[r2SCAN] W3CaO9 in P2_1/m, monoclinic, (010) face: specific surface energy = 1.2 J/m²
[r2SCAN+rVV10] PdAg2P2O7 in C2/c, monoclinic, (20-1) face: specific surface energy = 0.7 J/m²
[r2SCAN] HfTa2B6 in P6/mmm, (0001) surface: specific surface energy = 2.9 J/m²
[r2SCAN] ScSbTe3 in Pnma, (001) surface: specific surface energy = 0.1 J/m²
[r2SCAN] CdGeP2 chalcopyrite, (110) face: specific surface energy = 0.7 J/m²
[r2SCAN] orthorhombic VCeO3, (121) face: specific surface energy = 1.3 J/m²
[r2SCAN] Al3PdLa in I4mm, tetragonal, (001) face: specific surface energy = 1.4 J/m²
[r2SCAN] Al4Co5Si in P4/mmm, tetragonal, (105) face: specific surface energy = 2.2 J/m²